First-principles data

| compound | space group | method | incompressibility [GPa] |
|---|---|---|---|
| InSSb | Cm | SevenNet-l3i5+D3(BJ) (machine-learned potential) | 32 |
| In₂O₅Sn | Cmcm | MACE-MPA-0+D3(BJ) (machine-learned potential) | 142 |